Within r²SCAN, ZnPtCaSr [#38] is found to have a number of 5d electrons per platinum atom in filled states of 9.5, a centroid of the occupied Pt 5d PDOS (E_F = 0) of -3.00 eV, a number of 3d electrons per zinc atom in filled states of 10 and a centroid of the occupied Zn 3d PDOS (E_F = 0) of -7.47 eV. Within r²SCAN+rVV10, TlCsPo₂ [#140] is found to have a V_zz(Po) of -108 ×10²¹ V/m² and an asymmetry parameter η of the Po EFG tensor of 0.29. TaV2W3Mo6 [Cmmm] was studied in r²SCAN, where its PDOS(E_F) of tantalum 5d orbitals per eV per atom of Ta equals 0.31, its PDOS(E_F) of vanadium 3d orbitals per eV per atom of V equals 0.49, its PDOS(E_F) of tungsten 5d orbitals per eV per atom of W equals 0.25 and its PDOS(E_F) of molybdenum 4d orbitals per eV per atom of Mo equals 0.31. Ni₃Y₅ [#193] was studied in r²SCAN, where its optical absorption per unit volume of a small spherical particle in water between 400 and 700 nm equals 16 μm²/μm³ and its optical absorption per unit volume of a small spherical particle in water between 700 and 1350 nm equals 5.7 μm²/μm³.